Simulation summary

Within DD-RSH-CAM, Cd<sub>2</sub>HfO<sub>4</sub> (space group C2/m, #12) is found to have a calculated energy band gap of 4.27 eV.

Within DFT-PBEsol, Ga4GeP2Se (space group I-42m) (remark: without LO-TO splitting) is found to have a highest phonon wavenumber at q = 0 (without LO–TO splitting) of 343 1/cm.

CrV<sub>3</sub> (space group Immm, #71) was studied in MACE-MPA-0 (machine-learned potential), where its incompressibility equals 220 GPa.

MoN<sub>3</sub>Y (space group Ama2, #40) was studied in DFT-PBEsol, where its atomic volume equals 14.3 A^3/atom.